Simulation summary

Calculations on NbAsO5 (P4/nmm) with r²SCAN (remark: doubtful) yield a mh* (harmonic average over directions) of 2.457 m_0. With WC, we obtain for Co2Al13Cd (Amm2) (-1% biaxial strain in the (001) plane) a mean density of states in a window of roughly ±0.4 eV centred on EF of 0.402 states/eV per atom.